Q: What does PBE0-D3(BJ) give for gaseous VCl3(NCO)?
A: The distance from the central V to the ligand Cl atom is 2.130 Å, the distance from the central V to the ligand N atom is 1.810 Å, the IAO atomic charge at the V center is 1.25 e and the net atomic charge of the central vanadium atom by Bader partitioning is 1.95 e.

Task: estimate the PBE0-D3(BJ) result for gaseous VCl3(SH).
Answer: distance from the central V to the ligand Cl atom 2.133 Å, distance from the central V to the ligand S atom 2.183 Å, IAO atomic charge at the V center 1.10 e and net atomic charge of the central vanadium atom by Bader partitioning 1.80 e

Q: What does ωB97X-D3(BJ) give for the saddle point for the gas-phase VOCl3 + BH3 → VH(O)Cl2 + BH2Cl ligand-exchange reaction (singlet path, step 2 of 2)?
A: The r_V–Cl (bond cleaved in the reaction) is 2.48 Å, the V-Cl Mayer bond order (bond broken by the reaction) is 0.49, the r_B–H (bond cleaved in the reaction) is 1.28 Å, the B-H Mayer bond order (bond broken by the reaction) is 0.59, the r_V–H (bond formed during the reaction) is 1.81 Å and the V–H Mayer BO (bond made in the reaction) is 0.36.

Q: What does ωB97X-D3(BJ) give for the activated complex of the gas-phase reaction in which SiH4 silylates VOCl3 to yield VO(SiH3)Cl2 and HCl (singlet path)?
A: The V···Cl separation in the bond undergoing cleavage is 2.45 Å, the Mayer bond order of the scissile vanadium–chlorine bond is 0.60, the H···Si separation in the bond undergoing cleavage is 1.94 Å, the Mayer bond order of the scissile hydrogen–silicon bond is 0.17, the d(V–Si) of the forming bond is 2.63 Å and the Mayer bond order (MBO) of the V–Si bond being formed is 0.73.